Calculated properties

a-InGaO (In:Ga = 1:5), Ga atom (bonded to 6 O at 1.86 to 2.29 Å), defect-free, quenched sample 8; HSE06 on r²SCAN geometries (remark: such values missed their lab check; a learned potential made the glass); quadrupole coupling C_Q of ⁷¹Ga: -14.7 MHz
amorphous Ga-Zn oxide (Ga:Zn = 2:1), Ga atom (bonded to 4 O; 2.71 Å from the defect) at interstitial H (charge -1; as H on metal; nearest metals Ga at 1.6 Å, Ga at 2.7 Å, Zn at 3.0 Å, Zn at 3.0 Å and Ga at 3.1 Å); HSE06 on r²SCAN geometries (remark: such values missed their lab check; a learned potential made the glass; usually not the lowest form at this charge; the sign means little, as η is near 1); quadrupole coupling C_Q of ⁷¹Ga: 17.0 MHz
low-density amorphous InGaZnO4 (5.24 g/cm³), Ga atom (bonded to 4 O; 3.90 Å from the defect) at an O vacancy with one H 3.7 Å away (charge -1; as H on metal; the missing O was bonded to 1 In and 2 Zn; the metals nearest to the vacant site are In at 1.7 Å, Zn at 1.8 Å, Zn at 1.9 Å, Zn at 2.5 Å and Zn at 3.2 Å); LAK on r²SCAN geometries (remark: such values missed their lab check; a learned potential made the glass; metals trap two of the electrons, and in HSE06 such forms are almost never as stable as charge +1; the sign means little, as η is near 1); quadrupole coupling C_Q of ⁷¹Ga: 15.2 MHz
amorphous oxide with a metal composition of In:Ga:Zn = 1:3:2, Ga atom (neighbours O at 1.90, 1.95, 1.98 and 2.03 Å; H at 1.69 Å; nearest metal Zn at 2.82 Å; 1.69 Å from the defect) at an O vacancy with one H 3.9 Å away (charge -1; as H on metal; the missing O was bonded to 1 Ga and 3 Zn; the metals nearest to the vacant site are Ga at 1.6 Å, Zn at 1.6 Å, Ga at 2.0 Å, Ga at 3.2 Å and Ga at 3.3 Å); LAK on r²SCAN geometries (remark: such values missed their lab check; a learned potential made the glass; it may ionize in a larger cell; metals trap two of the electrons, and in HSE06 such forms are almost never as stable as charge +1); quadrupole coupling C_Q of ⁷¹Ga: -20.3 MHz; field-gradient asymmetry η: 0.77
amorphous oxide with a metal composition of In:Ga:Zn = 1:4:1, Ga atom (bonded to 4 O at 1.78 to 1.90 Å), defect-free, quenched sample 4; HSE06 on r²SCAN geometries (remark: such values missed their lab check; a learned potential made the glass; the sign means little, as η is near 1); quadrupole coupling C_Q of ⁷¹Ga: -23.5 MHz
amorphous oxide with a metal composition of In:Ga:Zn = 1:1:2, Ga atom (bonded to 4 O; 3.86 Å from the defect) at an O vacancy holding two H (charge +2; as one H on metal and a hydroxyl; the missing O was bonded to 2 In and 2 Zn; nearest metals Zn at 1.9 Å, In at 2.2 Å, In at 2.5 Å, Zn at 2.6 Å and Ga at 3.3 Å); DFT-r2SCAN (remark: such values missed their lab check; a learned potential made the glass); quadrupole coupling C_Q of ⁷¹Ga: -6.4 MHz; field-gradient asymmetry η: 0.40
amorphous oxide with a metal composition of In:Ga:Zn = 1:2:1, Ga atom (bonded to 5 O; 3.43 Å from the defect) at interstitial H (charge -1; as H on metal; nearest metals Ga at 1.5 Å, Ga at 2.6 Å, Ga at 2.8 Å, Ga at 3.4 Å and Zn at 3.4 Å); LAK on r²SCAN geometries (remark: such values missed their lab check; a learned potential made the glass; usually not the lowest form at this charge; includes a lasting rearrangement of the glass); quadrupole coupling C_Q of ⁷¹Ga: 9.6 MHz
amorphous Ga2O3, Ga atom (bonded to 5 O at 1.81 to 2.14 Å), defect-free, quenched sample 8; DFT-r2SCAN (remark: such values missed their lab check; a learned potential made the glass); quadrupole coupling C_Q of ⁷¹Ga: 21.7 MHz; field-gradient asymmetry η: 0.80
a-GaZnO (Ga:Zn = 5:1), Ga atom (bonded to 5 O; 3.54 Å from the defect) at an O vacancy (charge +2; the missing O was bonded to 3 Ga; nearest metals Ga at 1.9 Å, Ga at 2.2 Å, Ga at 2.3 Å, Ga at 3.0 Å and Ga at 3.5 Å); HSE06 on r²SCAN geometries (remark: such values missed their lab check; a learned potential made the glass); quadrupole coupling C_Q of ⁷¹Ga: -14.8 MHz
amorphous oxide with a metal composition of In:Ga:Zn = 2:3:1, Ga atom (bonded to 5 O; 3.67 Å from the defect) at an O vacancy (charge +2; the missing O was bonded to 1 In, 2 Ga and 1 Zn; nearest metals Zn at 2.2 Å, Ga at 2.3 Å, Ga at 2.3 Å, In at 2.5 Å and Ga at 3.3 Å); DFT-r2SCAN (remark: such values missed their lab check; a learned potential made the glass; includes a lasting rearrangement of the glass); quadrupole coupling C_Q of ⁷¹Ga: 12.6 MHz; field-gradient asymmetry η: 0.57
a-GaZnO (Ga:Zn = 1:1), Ga atom (bonded to 4 O at 1.84 to 1.91 Å) (the higher in coupling of 2 such), defect-free, quenched sample 8; HSE06 on r²SCAN geometries (remark: such values missed their lab check; a learned potential made the glass); quadrupole coupling C_Q of ⁷¹Ga: 10.5 MHz
amorphous In-Ga oxide (In:Ga = 1:1), Ga atom (bonded to 4 O; 2.28 Å from the defect) at interstitial H (charge -1; as a hydroxyl; nearest metals Ga at 2.3 Å, Ga at 2.5 Å, In at 2.5 Å, In at 3.2 Å and In at 3.2 Å); LAK on r²SCAN geometries (remark: such values missed their lab check; a learned potential made the glass; metals trap two of the electrons, and in HSE06 such forms are almost never as stable as charge +1; includes a lasting rearrangement of the glass); quadrupole coupling C_Q of ⁷¹Ga: 14.6 MHz
amorphous oxide with a metal composition of In:Ga:Zn = 3:1:1, Ga atom (neighbours O at 1.88, 1.93, 1.95, 1.95 and 1.98 Å; nearest metal Zn at 2.90 Å; 2.38 Å from the defect) at interstitial H (charge +1; as a hydroxyl; nearest metals Ga at 2.4 Å, In at 2.6 Å, Ga at 2.6 Å, In at 2.9 Å and In at 2.9 Å); HSE06 on r²SCAN geometries (remark: such values missed their lab check; a learned potential made the glass); quadrupole coupling C_Q of ⁷¹Ga: 16.4 MHz; field-gradient asymmetry η: 0.27
a-InGaO (In:Ga = 2:1), Ga atom (bonded to 5 O; 3.27 Å from the defect) at interstitial H (charge -1; as a hydroxyl; nearest metals Ga at 2.3 Å, Ga at 2.4 Å, In at 2.6 Å, In at 2.8 Å and Ga at 3.0 Å); HSE06 on r²SCAN geometries (remark: such values missed their lab check; a learned potential made the glass; it may ionize in a larger cell; metals trap two of the electrons, and in HSE06 such forms are almost never as stable as charge +1; includes a lasting rearrangement of the glass; the sign means little, as η is near 1); quadrupole coupling C_Q of ⁷¹Ga: 8.2 MHz
a-GaZnO (Ga:Zn = 1:2), Ga atom (bonded to 4 O; 3.48 Å from the defect) at an O vacancy with one H 2.8 Å away (charge -1; as H on metal; the missing O was bonded to 3 Ga; the metals nearest to the vacant site are Ga at 1.5 Å, Ga at 1.6 Å, Ga at 2.5 Å, Zn at 3.3 Å and Zn at 3.7 Å); HSE06 on r²SCAN geometries (remark: such values missed their lab check; a learned potential made the glass; metals trap two of the electrons, and in HSE06 such forms are almost never as stable as charge +1); quadrupole coupling C_Q of ⁷¹Ga: 11.7 MHz
a-InGaO (In:Ga = 1:2), Ga atom (neighbours O at 1.84, 1.94, 1.95 and 2.01 Å; H at 1.64 Å; nearest metal Ga at 3.06 Å; 1.64 Å from the defect) at an O vacancy holding one H (charge +1; as H on metal; the missing O was bonded to 1 In and 2 Ga; nearest metals Ga at 1.9 Å, In at 2.2 Å, Ga at 2.3 Å, Ga at 3.1 Å and Ga at 3.7 Å); HSE06 on r²SCAN geometries (remark: such values missed their lab check; a learned potential made the glass; the sign means little, as η is near 1); quadrupole coupling C_Q of ⁷¹Ga: 6.0 MHz; field-gradient asymmetry η: 0.95
amorphous oxide with a metal composition of In:Ga:Zn = 1:3:6, Ga atom (bonded to 5 O; to 4 O without the defect; 2.57 Å from the defect) at interstitial H (charge -1; as a hydroxyl; nearest metals Zn at 2.3 Å, Zn at 2.5 Å, Ga at 2.6 Å, Ga at 2.6 Å and Zn at 2.7 Å); HSE06 on r²SCAN geometries (remark: such values missed their lab check; a learned potential made the glass; it may ionize in a larger cell; metals trap two of the electrons, and in HSE06 such forms are almost never as stable as charge +1); quadrupole coupling C_Q of ⁷¹Ga: -14.6 MHz
a-GaZnO (Ga:Zn = 1:5), Ga atom (bonded to 4 O; 3.63 Å from the defect) at an O vacancy with one H 2.5 Å away (charge -1; as H on metal; the missing O was bonded to 1 Ga and 3 Zn; the metals nearest to the vacant site are Ga at 1.6 Å, Zn at 1.6 Å, Zn at 1.7 Å, Zn at 2.5 Å and Ga at 3.2 Å); HSE06 on r²SCAN geometries (remark: such values missed their lab check; a learned potential made the glass; metals trap two of the electrons, and in HSE06 such forms are almost never as stable as charge +1); quadrupole coupling C_Q of ⁷¹Ga: -19.0 MHz
amorphous oxide with a metal composition of In:Ga:Zn = 3:2:1, Ga atom (bonded to 4 O; 3.26 Å from the defect) at an O vacancy holding one H (charge +1; as H on metal; the missing O was bonded to 2 In, 1 Ga and 1 Zn; nearest metals Ga at 1.8 Å, Zn at 2.1 Å, In at 2.2 Å, In at 2.5 Å and In at 3.4 Å); DFT-r2SCAN (remark: such values missed their lab check; a learned potential made the glass); quadrupole coupling C_Q of ⁷¹Ga: 8.9 MHz; field-gradient asymmetry η: 0.49
amorphous oxide with a metal composition of In:Ga:Zn = 2:1:3, Ga atom (bonded to 4 O; 2.88 Å from the defect) at an O vacancy with one H 2.6 Å away (charge -1; as H on metal; the missing O was bonded to 3 In and 1 Zn; the metals nearest to the vacant site are In at 1.8 Å, Zn at 2.3 Å, In at 2.3 Å, In at 2.6 Å and Zn at 2.8 Å); LAK on r²SCAN geometries (remark: such values missed their lab check; a learned potential made the glass; it may ionize in a larger cell; metals trap two of the electrons, and in HSE06 such forms are almost never as stable as charge +1); quadrupole coupling C_Q of ⁷¹Ga: -10.0 MHz
amorphous oxide with a metal composition of In:Ga:Zn = 5:1:6, Ga atom (bonded to 5 O; to 4 O without the defect; 3.44 Å from the defect) at an O vacancy holding one H (charge +1; as H on metal; the missing O was bonded to 4 Zn; nearest metals Zn at 1.9 Å, Zn at 1.9 Å, Zn at 1.9 Å, Zn at 2.2 Å and Ga at 3.4 Å); DFT-r2SCAN (remark: such values missed their lab check; a learned potential made the glass); quadrupole coupling C_Q of ⁷¹Ga: -13.3 MHz; field-gradient asymmetry η: 0.77
amorphous oxide with a metal composition of In:Ga:Zn = 1:1:4, Ga atom (bonded to 4 O; 3.90 Å from the defect) at an O vacancy holding two H (charge +2; as one H on metal and a hydroxyl; the missing O was bonded to 1 In, 1 Ga and 2 Zn; nearest metals Ga at 1.9 Å, Zn at 2.0 Å, In at 2.6 Å, Ga at 3.3 Å and Zn at 3.5 Å); LAK on r²SCAN geometries (remark: such values missed their lab check; a learned potential made the glass; the structure isn't a minimum in HSE06); quadrupole coupling C_Q of ⁷¹Ga: -14.8 MHz
amorphous In-Ga oxide (In:Ga = 3:1), Ga atom (bonded to 4 O; 2.31 Å from the defect) at interstitial H (charge -1; as a hydroxyl; nearest metals Ga at 2.3 Å, In at 2.7 Å, In at 2.8 Å, In at 2.9 Å and In at 3.1 Å); HSE06 on r²SCAN geometries (remark: such values missed their lab check; a learned potential made the glass; metals trap two of the electrons, and in HSE06 such forms are almost never as stable as charge +1; includes a lasting rearrangement of the glass); quadrupole coupling C_Q of ⁷¹Ga: -21.7 MHz
amorphous oxide with a metal composition of In:Ga:Zn = 4:1:1, Ga atom (bonded to 4 O; 3.37 Å from the defect) at an O vacancy (charge 0; the missing O was bonded to 4 In; nearest metals In at 2.0 Å, In at 2.1 Å, In at 2.5 Å, In at 2.7 Å and Ga at 3.4 Å); DFT-r2SCAN (remark: such values missed their lab check; a learned potential made the glass); quadrupole coupling C_Q of ⁷¹Ga: 12.1 MHz; field-gradient asymmetry η: 0.62